Task: estimate the r²SCAN+rVV10 result for the reaction Mo(NMe2)4 → Mo(NMe2)3* + NMe2* (Mo(NMe2)4 = tetrakis(dimethylamido)molybdenum) at a full inhibitor layer of (dimethylamino)trimethylsilane (bound by SiMe3(NMe2) → SiC5H14N* + ½ H2; 2.0 per nm²), less one molecule per cell, on W(110) (clean surface) (supercell area of 1.48 nm²) (remark: not checked against measurements).
Answer: TS energy relative to separated reactants -2.51 eV, ETS − EIS, with the adsorbed state as initial state (IS) 0.53 eV, transition-state energy difference between the inhibited and uninhibited surfaces (inhibited − uninhibited, each at its best site) 2.30 eV and ΔE, separated reactants → adsorbed products -2.86 eV

Q: What does scalar-relativistic r²SCAN give for a two-atom system of uncharged Sr and Tc in free space (energetically lowest electronic state obtained)?
A: The highest occupied molecular orbital energy at a separation of 0.3 Å is -2.16 eV, the highest occupied molecular orbital energy at a separation of 0.35 Å is -2.55 eV, the highest occupied molecular orbital energy at a separation of 0.4 Å is -2.94 eV, the highest occupied molecular orbital energy at a separation of 0.45 Å is -2.50 eV, the highest occupied molecular orbital energy at a separation of 0.5 Å is -2.71 eV and the highest occupied molecular orbital energy at a separation of 0.6 Å is -3.33 eV.

Q: What does DFT (r2SCAN) give for Si (space group Fd-3m) (in tension along [110], other stresses relaxed)?
A: The small-strain Young's modulus is 175 GPa.

Task: estimate the LAK on r²SCAN geometries result for an O atom (neighbours Ga at 1.96 Å (which has 4 O), Ga at 1.96 Å (4 O), Zn at 2.13 Å (5 O), In at 2.30 Å (6 O); 2.68 Å from the defect) at an O vacancy (charge +1; the missing O was bonded to 1 In, 1 Ga and 2 Zn; nearest metals In at 1.7 Å, Ga at 2.0 Å, Zn at 2.3 Å, Zn at 2.6 Å and Ga at 3.5 Å) in a-InGaZnO₄ model prepared by cooling at 3 K/ps (remark: a learned potential made the glass; this form is never the stable one in HSE06).
Answer: s-orbital spin population in the atom's PAW sphere 0.004 electrons and p-projected spin density integrated over the atomic PAW sphere 0.044 electrons

Q: What does r²SCAN+rVV10 give for Yb-substituted wurtzite AlN (8.33% cation-site substitution) (zero pressure, single Al₄₄Yb₄N₄₈ SQS realization, uniform (no nucleation or domain walls) switching through the layered hexagonal structure) (remark: not checked against measurements)?
A: The energy barrier for polarization reversal is 208.3 meV per formula unit, the E_reversed − E_initial (dopants fixed in place) is 0.4 meV per formula unit and the switched charge density along c divided by two (Ps) is 127.7 μC/cm2.

Task: estimate the hybrid DFT (HSE06) result for one added water molecule (whole or as two hydroxyls) in amorphous In-Ga oxide (In:Ga = 1:1) (at a site beside a void where it rests at charge 0 as two hydroxyls, with O bonded to In at 2.15 Å, Ga at 2.19 Å, In at 2.34 Å, and O bonded to In at 2.21 Å, In at 2.29 Å) (remark: a learned potential made the glass; not checked against measurements, and a related check on crystals missed; one site in one model).
Answer: total energy of the two-hydroxyl configuration minus that of the molecular configuration -0.24 eV

Q: What does r²SCAN+rVV10 give for polar orthorhombic (Pca21) HfO2 with Al on 6.25% of the cation sites and compensating vacancies on 1.56% of the O sites (stress-free, one quasi-random Hf30Al2O63 cell)?
A: The V/N_cation is 32.84 Å3 and the d_polar, anion average, referenced to fluorite sites is 0.242 Å.

Task: estimate the optB88-vdW//rev-vdW-DF2 result for an adlayer of cod on Rh(111) (1.57 nm² cell, cod: 1,5-cyclooctadiene) (remark: not checked against measurements).
Answer: coverage-averaged adsorption energy at 0.6/nm², per adsorbate, negative when stable -2.04 eV, coverage-averaged adsorption energy at 1.3/nm², per adsorbate, negative when stable -1.96 eV, coverage-averaged adsorption energy at 1.9/nm², per adsorbate, negative when stable -1.91 eV, coverage-averaged adsorption energy at 2.5/nm², per adsorbate, negative when stable -1.76 eV and coverage-averaged adsorption energy at 3.2/nm², per adsorbate, negative when stable -1.71 eV

Task: estimate the r²SCAN + a Boltzmann size-effect model result for delta-Ni₂Al₃ ((112̄0) single crystal, transport along [0001], fully diffuse surface scattering (p = 0)) (remark: not checked against measurements; its bulk resistivity comes from a calculation that missed its lab check).
Answer: ρ_film (5 nm, 295 K) 16.8 μΩ·cm, ρ_film (10 nm, 295 K) 12.6 μΩ·cm and ρ_film (20 nm, 295 K) 9.93 μΩ·cm

Task: estimate the hybrid DFT (HSE06) result for As on O's site in wurtzite ZnO (space group P63mc) (charge 0, spin 1/2, about Cs symmetry, nucleus: Zn with 3 O at 1.95 to 1.97 Å and 1 As at 2.33 Å, 2.33 Å from the atom with the most spin) (remark: the isotropic part lacks core polarization).
Answer: isotropic hyperfine coupling constant of ⁶⁷Zn 9.30 MHz and ⁶⁷Zn anisotropic hyperfine constant b (A∥ = a + 2b) 4.30 MHz

Task: estimate the a mean-field microkinetic model on RPBE//rev-vdW-DF2 (worse than guessing on published processes) result for thermal ALD of CoAl on Al/Co-terminated CoAl(110) from CoCp2, then AlCl3, then H2 (doses: 10 Pa for 2 s then 100 Pa for 10 s then 100 Pa for 10 s, with 5 s purges) (remark: this model missed its lab check; the model has no sink for the precursor's carbon, so any that stays limits growth; no growth of CoAl; that may be false, as this functional puts deposition too far uphill; not yet steady).
Answer: net Al deposition per ALD cycle at 300 °C 0.00 atoms/nm², net Co deposition per ALD cycle at 300 °C 0.0062 atoms/nm², net Al deposition per ALD cycle at 400 °C -0.013 atoms/nm² and net Co deposition per ALD cycle at 400 °C 0.029 atoms/nm²

Q: What does r²SCAN+rVV10 give for a top Hf atom (originally bonded to 6 F) carrying 2 I (the surface has 2 F fewer) on HfF₄ in the amorphous phase (cell area 1.39 nm²) (remark: one site of one small amorphous model)?
A: The Bader charge of the Hf atom is 2.54 e, the total net charge on the ligands (Bader) is -0.96 e, the outward movement of the Hf atom is 0.04 Å, the d_min(Hf–surface) is 2.06 Å and the number of surface bonds retained by the Hf atom is 4.

Task: estimate the CCSD(T)//ωB97X-D3(BJ) result for the gas-phase ion-pair formation e⁻ + Al(O)Me → AlMe⁺ + O⁻ + e⁻ (remark: not checked against measurements).
Answer: thermochemical onset at 0 K 11.66 eV

Q: What does HSE06-D3(BJ)//r²SCAN+rVV10 give for the etch step (*O)2SnF2 + HF(g) → (*O)SnF3···*OH (HF adding across the Sn-O back bond; once the site has reacted with 1 HF; Sn in place of the reacting Si atom; the site also has a dative bond to *OH) on α-cristobalite SiO₂(101) surface with 4.9 single silanols/nm² (in-plane cell area of 1.63 nm²) (remark: not checked against measurements)?
A: The binding energy of the reactant to the surface (negative if bound) is -0.52 eV, the reaction energy from separated reactants to product is -0.61 eV and the reaction energy at the most favourable site found (product relative to separated reactants) is -0.71 eV.

Task: estimate the TASK on r²SCAN geometries result for P-4m2 Si₃Ge with 1.9×10²⁰ In atoms/cm³ occupying 1.56% of the Ge positions (neutral dopants arranged periodically in an ordered alloy, fixed undoped r2SCAN cell, without spin-orbit interaction) (remark: not checked against measurements).
Answer: E_VBM − EF (pristine host, rigid bands, equal hole concentration) 0.138 eV and g(EF) of the undoped host in the rigid-band model at equal hole concentration 2.3e+21 per eV per cm³

Q: What does r²SCAN+rVV10 give for lone chromium atom on a free-standing one-layer 1T-ZrS₂ membrane with two S vacancies, one in each face and as near each other as possible (adsorbed state, relaxed)?
A: The electrons lost by Cr according to Bader charge analysis is 0.22 e, the r_min(Cr–S) is 2.37 Å and the r_min(Cr–Zr) is 2.88 Å.